{"formula": "M-type lutetium orthotantalate", "sg": "C2/c, #15", "case": "(010) facet, against: SiC", "xc": "r²SCAN", "semilocal IP [eV]": 8.01, "depth of the conduction band minimum below the vacuum level in semilocal DFT [eV]": 3.39}
{"formula": "Li3GdSb2", "sg": "P-3m1, #164", "xc": "r²SCAN", "max. atomic moment [μ_B]": 7.07, "magnetic polarization J [T]": 0.00, "energetic preference for ferromagnetism over the lowest-lying alternative ordering [meV per magnetic atom]": -1}
{"formula": "monovacancy in ZrO2 (CN = 4 site, Δμ(O) = −2 eV)", "xc": "VASP (PBEsol, Makov-Payne)", "remark": "Fermi level 2 eV below the conduction edge", "energy cost of forming the defect [eV]": 2.40}
{"formula": "Na-doped (10^20.3 cm⁻³) SnSe alloyed with 40% SnS and grown at 600 °C with an anion share of 0.9", "xc": "VASP (PBEsol with hybrid band edges)", "base-10 logarithm of the hole concentration per cm³": 20.30, "acceptor ionization energy [eV]": 0.00154, "decimal logarithm of the solubility in atoms per cubic centimetre": 20.29, "supersaturation (μ − μ_sat) [eV]": 0.00489}
{"formula": "La2CeNiO6", "sg": "P4/mmm", "xc": "r2SCAN+U", "net magnetic moment μ [μB/atom]": 0.00}
{"formula": "Y2HgO4", "sg": "P-3m1, #164", "case": "calcium substituting for yttrium", "xc": "r2SCAN, against HSE06's band edges", "dopant acceptor ionisation energy from the valence-band edge [eV]": 1.23, "distance of the deepest charge transition level from the closer band edge [eV]": 1.23}
{"formula": "Cu2Hg3Cl8", "sg": "R-3m, #166", "xc": "HSE", "computed minimum direct band gap [eV]": 1.89}
{"formula": "Li4MoO5", "sg": "C2/c, #15", "xc": "r²SCAN", "self-trapping energy EST for electrons [eV]": 0.77, "electron polaron level depth (E_CBM − ε_pol) [eV]": 1.80, "Mo-site electron polaron level below the conduction band edge [eV]": 1.80}
{"formula": "Σ5(310) grain boundary in aluminum with co-segregated gold and yttrium", "xc": "GGA-PBE", "grain boundary energy per unit area [J m⁻²]": -0.844, "W_sep [J m⁻²]": 2.06, "solute segregation energy [eV per solute]": -1.05, "segregation energy of the most weakly bound solute [eV]": -0.689}
{"formula": "Pd(100)|MgO|NiO|MgO at −1.5% strain", "xc": "VASP (PBE+U)", "electronic work function φ [eV]": 3.55, "energy of ordering [meV]": 67.2, "W_sep [J m⁻²]": 0.665}
{"formula": "AlN: AlN with 5 N added, in charge state +2, structure 3a97b6", "xc": "r²SCAN", "relative energy (starting structure = 0) [eV]": -1.22}
{"formula": "BaAuSn", "sg": "Imm2, #44", "case": "(110) facet", "xc": "r²SCAN", "specific surface energy [J m⁻²]": 0.67}
{"formula": "CsInO2", "sg": "I-42d, #122", "xc": "DD-r2SCANH with spin-orbit coupling", "Eg^dir − Eg (DD-r2SCANH) [eV]": 0.00}
{"formula": "In2O3: In2O3 with 2 F and 1 H added, in charge state −1, structure b22f53", "xc": "Our DFT code (PBEsol)", "relative energy (starting structure = 0) [eV]": -0.37}
{"formula": "ScCuZnP2", "sg": "P3m1, #156", "xc": "r2SCAN+rVV10", "density ρ [g/cm^3]": 4.87, "formation energy with respect to competing phases [meV atom⁻¹]": -23, "cohesive energy [eV atom⁻¹]": 4.25}
{"formula": "Ni3Te2", "sg": "P21/m, #11", "xc": "r²SCAN", "density ρ [g/cm^3]": 8.27, "formation energy with respect to competing phases [meV atom⁻¹]": 13, "cohesive energy [eV atom⁻¹]": 3.85, "density of states at the Fermi energy [per eV per atom]": 0.74}